At the rVV10 level, C51H33Cl3O4S4 (P1, No. 1) (at p = 2 GPa) shows a lowest Γ-point phonon frequency excluding acoustic modes (imaginary reported as negative) of 44.71 cm⁻¹.

According to MACE-MPA-0 (machine-learned potential), Hf2Nb2Ge3 (R-3m) has a lowest Γ-point phonon frequency excluding acoustic modes (imaginary reported as negative) of 79.84 cm⁻¹.

At the MACE-MPA-0 (machine-learned potential) level, Ru3Cu2Co2 (C2/m) shows a lowest Γ-point phonon frequency excluding acoustic modes (imaginary reported as negative) of 111.7 cm⁻¹.

According to MACE-MPA-0 (machine-learned potential), Pt4Ni4Ga (I4/mmm, No. 139) has a lowest Γ-point phonon frequency excluding acoustic modes (imaginary reported as negative) of 92.54 cm⁻¹.

At the r2SCAN level, tungsten trioxide (P6/mmm, No. 191) (remark: doubtful) shows a lowest Γ-point phonon frequency excluding acoustic modes (imaginary reported as negative) of -301.9 cm⁻¹.

At the MACE-MPA-0 (machine-learned potential) level, MgHf5 (P-62m) shows a lowest Γ-point phonon frequency excluding acoustic modes (imaginary reported as negative) of 64.02 cm⁻¹.

According to PET-OMAD-S (machine-learned potential), Tl4CdHgS4 (P2/m, No. 10) has a lowest Γ-point phonon frequency excluding acoustic modes (imaginary reported as negative) of 23.03 cm⁻¹.

At the SevenNet-l3i5 (machine-learned potential) level, AgNi3Au3In3 (P3m1, No. 156) shows a lowest Γ-point phonon frequency excluding acoustic modes (imaginary reported as negative) of 33.80 cm⁻¹.

According to WC, ScHfBi (P4/nmm, No. 129) has a lowest Γ-point phonon frequency excluding acoustic modes (imaginary reported as negative) of 59.78 cm⁻¹.

At the PET-OMat-S (machine-learned potential) level, AgCu4CoSn2 (Pmm2, No. 25) shows a lowest Γ-point phonon frequency excluding acoustic modes (imaginary reported as negative) of 50.28 cm⁻¹.

According to vdW-DF3-opt2, SrTiH4 (R-3m, No. 166) has a lowest Γ-point phonon frequency excluding acoustic modes (imaginary reported as negative) of 124.7 cm⁻¹.

According to PBEsol, Na2HgSnSe4 (I-42m, No. 121) has a lowest Γ-point phonon frequency excluding acoustic modes (imaginary reported as negative) of 32.77 cm⁻¹, an average ε∞ of 8.471 and a static refractive index n(0) averaged over directions of 2.910.

According to BEEF-vdW, MgAg2TiSe4 (I-4, No. 82) has a lowest Γ-point phonon frequency excluding acoustic modes (imaginary reported as negative) of 26.09 cm⁻¹.

According to MACE-MPA-0 (machine-learned potential), Zn2WO4 (C2/c, No. 15) has a lowest Γ-point phonon frequency excluding acoustic modes (imaginary reported as negative) of 69.08 cm⁻¹.

According to r2SCAN, MnCo2Fe9 (P4/mmm, No. 123) (remark: doubtful: it relaxed to a cell whose proportions differ from the given one's by over 8%) has a lowest Γ-point phonon frequency excluding acoustic modes (imaginary reported as negative) of 71.27 cm⁻¹.

At the PBEsol+D3(BJ) level, GeH3Br (Cmc2_1, No. 36) shows a lowest Γ-point phonon frequency excluding acoustic modes (imaginary reported as negative) of 43.35 cm⁻¹.

At the MACE-MPA-0 (machine-learned potential) level, Mo7Co6 (R-3m, No. 166) shows a lowest Γ-point phonon frequency excluding acoustic modes (imaginary reported as negative) of 81.82 cm⁻¹.

At the MACE-MPA-0 (machine-learned potential) level, HfMo2C2 (R-3m, No. 166) shows a lowest Γ-point phonon frequency excluding acoustic modes (imaginary reported as negative) of 95.20 cm⁻¹.

According to MACE-MPA-0 (machine-learned potential), CoAu2SnIn (P3m1, No. 156) has a lowest Γ-point phonon frequency excluding acoustic modes (imaginary reported as negative) of 56.73 cm⁻¹.

According to PET-OMat-S (machine-learned potential), Ti3Nb4N7 (R-3m, No. 166) has a lowest Γ-point phonon frequency excluding acoustic modes (imaginary reported as negative) of 75.58 cm⁻¹.

According to rVV10, C8H4N2Se2 (P2_1/c, No. 14) (at p = 1.5 GPa) has a lowest Γ-point phonon frequency excluding acoustic modes (imaginary reported as negative) of 40.02 cm⁻¹.

At the EAM (force field) level, PtNi4 (Immm, No. 71) shows a lowest Γ-point phonon frequency excluding acoustic modes (imaginary reported as negative) of 82.21 cm⁻¹.

According to PBEsol, Ta7Mo (R-3m, No. 166) has a lowest Γ-point phonon frequency excluding acoustic modes (imaginary reported as negative) of 77.86 cm⁻¹.

At the r2SCAN level, CsBaAs (P-62m, No. 189) shows a lowest Γ-point phonon frequency excluding acoustic modes (imaginary reported as negative) of -56.10 cm⁻¹.

At the r2SCAN+D3(BJ) level, C32H30O8S2 (P-1, No. 2) (at p = 1.5 GPa) (remark: doubtful: the cell isn't fully relaxed) shows a lowest Γ-point phonon frequency excluding acoustic modes (imaginary reported as negative) of 43.33 cm⁻¹.

According to MACE-MPA-0 (machine-learned potential), Ag7Ni3 (C2/m, No. 12) has a lowest Γ-point phonon frequency excluding acoustic modes (imaginary reported as negative) of 53.64 cm⁻¹.

According to PET-OMAD-S+D3(BJ) (machine-learned potential), SbGa3Se4Te2 (Cm) has a lowest Γ-point phonon frequency excluding acoustic modes (imaginary reported as negative) of 25.41 cm⁻¹.

At the PBEsol level, Ga2B4As3Sb3 (P3m1) shows a lowest Γ-point phonon frequency excluding acoustic modes (imaginary reported as negative) of 47.66 cm⁻¹.

At the PBEsol level, TiW4 (I4/m, No. 87) shows a lowest Γ-point phonon frequency excluding acoustic modes (imaginary reported as negative) of 153.9 cm⁻¹.

At the SevenNet-0 (machine-learned potential) level, Mn3Fe2Co2 (R3m, No. 160) shows a lowest Γ-point phonon frequency excluding acoustic modes (imaginary reported as negative) of 61.10 cm⁻¹.

According to PBEsol, SrPd3Cu2 (P6/mmm, No. 191) has a lowest Γ-point phonon frequency excluding acoustic modes (imaginary reported as negative) of 63.64 cm⁻¹, a R at 589 nm of 60.83 %, an optical constant n at 589 nm of 2.736, an extinction coefficient κ (λ = 589 nm) of 3.739 and an extinction coefficient κ (λ = 193 nm) of 1.366.

According to MACE-MPA-0+D3(BJ) (machine-learned potential), SrPdH6 (R-3m, No. 166) has a lowest Γ-point phonon frequency excluding acoustic modes (imaginary reported as negative) of 85.17 cm⁻¹.